[MACE-MPA-0 (machine-learned potential)] CoZrP2 [P4/nmm], +1% uniaxial strain along [001]: lowest q = 0 optical phonon frequency ν_opt (minus sign if imaginary) = 89.50 1/cm
[PET-OMat-S (machine-learned potential)] MgGeN2 (magnesium germanium nitride) [No. 187]: lowest q = 0 optical phonon frequency ν_opt (minus sign if imaginary) = -82.90 1/cm